First-principles data

Task: estimate the optB88-vdW//r2SCAN+rVV10 result for the reaction O-[C6H11]* + HfCl4 → O-HfCl3* + [C6H11]Cl at a full inhibitor layer of 3-hexyne (bound by hexyne + H* → C6H11*; 2.7 per nm²) on amorphous WO3 surface bearing 4.1 OH groups per square nanometer, a model of the native oxide on W metal (surface cell area 1.46 nm²) (remark: not checked against measurements; from a constrained structure, not a true saddle; one patch of a glass that a learned potential made).
Answer: transition-state energy relative to the separated reactants 1.14 eV and E_a from the adsorbed state 1.78 eV

Q: What does transition-state theory on optB88-vdW//r2SCAN+rVV10 give for the reaction Hf(MeCp)2Me2 → Hf(MeCp)Me2* + MeCp* (Hf(MeCp)2Me2 = dimethylbis(methylcyclopentadienyl)hafnium) at a full inhibitor layer of bis(dimethylamino)dimethylsilane (bound by SiMe2(NMe2)2 → SiC4H12N* + C2H6N*; 1.3 per nm²) on bare W(110) surface (10 Pa gas pressure, 1.48 nm² cell) (remark: not checked against measurements; from a constrained structure, not a true saddle; the inhibitors move aside, over an unknown barrier; with estimated vibrations)?
A: The log k (base 10, k in s⁻¹) for the surface reaction from the adsorbed state at 250 °C is -35.1.

Task: estimate the transition-state theory on optB88-vdW//r2SCAN+rVV10 result for the reaction O-H* + Ru(EtCp)2 → O-Ru(EtCp)* + EtCpH (Ru(EtCp)2 = bis(ethylcyclopentadienyl)ruthenium) at a full inhibitor layer of (tert-butyl)(dimethylamino)dimethylsilane (bound by SiMe2(tBu)(NMe2) + H* → SiC6H15* + C2H7N; 2.1 per nm²), less one molecule per cell, on a-SiO2 slab with 4.1 surface OH per nm² (10 Pa gas pressure, 1.45 nm² cell) (remark: not checked against measurements; one patch of a glass that a learned potential made; the slab has a lower form; with estimated vibrations).
Answer: −k_B d ln k_des/d(1/T) of the gaseous product at 250 °C 1.06 eV and log10 k_des (k_des in s⁻¹) for the gaseous product at 250 °C 10.3

Task: estimate the transition-state theory on HSE06-D3(BJ)//r2SCAN+rVV10 result for the reaction O-H* + Ru(tmm)(CO)3 → O-Ru(CO)3(tmm·H)* (Ru(tmm)(CO)3 = tricarbonyl(trimethylenemethane)ruthenium) at a full inhibitor layer of 3-hexyne (bound by hexyne + H* → C6H11*; 2.8 per nm²), less one molecule per cell, on native cobalt oxide, modelled as wurtzite CoO(0001) with 5.7 bridging OH/nm² (10 Pa gas pressure, 1.40 nm² cell) (remark: not checked against measurements; with estimated vibrations).
Answer: log k (base 10, k in s⁻¹) for the surface reaction from the adsorbed state at 250 °C -2.2

Q: What does r2SCAN+rVV10 give for the reaction HfCl4 → HfCl3* + Cl* at a full inhibitor layer of (dimethylamino)trimethylsilane (bound by SiMe3(NMe2) → SiMe3(NMe2)*; 0.9 per nm²) on amorphous Al2O3 with 7.2 F per nm² (1.11 nm² cell) (remark: not checked against measurements; one patch of a glass that a learned potential made; the slab has a lower form)?
A: The ΔE, separated reactants → adsorbed products is -1.41 eV.

Task: estimate the transition-state theory on HSE06-D3(BJ)//r2SCAN+rVV10 result for HfCl4 adsorbed on a full inhibitor layer of 3-hexyne (bound by hexyne + H* → C6H11*; 2.8 per nm²) on Cu2O(100) with 5.6 bridging OH per 100 Å² (model for the native oxide on copper) (10 Pa gas pressure, 1.43 nm² cell) (remark: not checked against measurements; it binds more strongly between the inhibitors; with estimated vibrations).
Answer: common logarithm of the fraction of sites occupied by the intact molecule at equilibrium at 250 °C, disregarding reactions -0.6

Task: estimate the r2SCAN+rVV10 result for bis(ethylbenzene)molybdenum adsorbed on amorphous HfO2 with 6.7 OH per nm² (1.19 nm² cell) (remark: not checked against measurements; crowded by its periodic images; one patch of a glass that a learned potential made).
Answer: molecular ΔE_ads (negative for binding) -1.40 eV

Task: estimate the rev-vdW-DF2//r2SCAN+rVV10 result for the reaction [C9H16N2]* + Ru(tmm)(CO)3 → [C9H16N2]Ru(tmm)(CO)2* + CO (Ru(tmm)(CO)3 = tricarbonyl(trimethylenemethane)ruthenium) at a full inhibitor layer of 1,3-diisopropylimidazol-2-ylidene (bound by IiPr → IiPr*; 1.3 per nm²) on bare Cu(111) surface (surface cell area 1.48 nm²) (remark: not checked against measurements; from a constrained structure, not a true saddle).
Answer: transition-state energy relative to the separated reactants 3.55 eV and E_a from the adsorbed state 3.95 eV